DFT results

Calculations on the (11-20) surface of YAlO3 in R-3c (10.5 Å film) with PBEsol yield an electron affinity (EA) of 2.46 eV.
With PBE, we obtain for a neutral C-site vacancy (V_C) (3-fold site) in C₂SiTa in P6₃mc, hexagonal (32-atom cell) a DOS within ~0.4 eV of EF of 0.335 states/eV per atom.
Calculations on an O dopant on a N site (O_N) (next to 1 Ge and 3 Si) in GeN₄Si₂ in Imma, orthorhombic (1 in 16) with PBEsol yield a lattice parameter a of 5.613 Å, a cell parameter along the b axis of 5.612 Å, a c-axis length of 7.942 Å, a mean dopant-site bond length (CN = 4) of 2.016 Å and a change in cell volume per atom of 1.000 %.
Calculations on the (11-20) surface of HgMgTe₃Zn in P3m1, trigonal (9.0 Å film) with PBEsol yield a nearest-neighbor distance averaged over all atoms of 2.673 Å, a slab thickness between the outermost nuclei of 7.452 Å and a minimum distance between any two atoms of 2.583 Å.
Calculations on the (0001) surface of ordered Si₀.₅Sn₀.₅ in P-6m2, hexagonal (14.1 Å film, hydrogen-capped) with PBE yield a calculated band-gap energy of 0.21 eV.
Calculations on IrO2 in P42/mnm with PBEsol yield a DOS within ~0.4 eV of EF of 0.469 states/eV per atom.
Calculations on the (010) surface of ordered Hf₀.₅Zr₀.₅S₂ in P2₁/m, monoclinic (5.6 Å film) with PET-OMAD-S (machine-learned potential) yield a surface energy σ of 1.11 J/m^2.
Calculations on the (100) surface of anhydrite (calcium sulfate) (7.0 Å film) with PBEsol yield an electron affinity (EA) of 1.76 eV.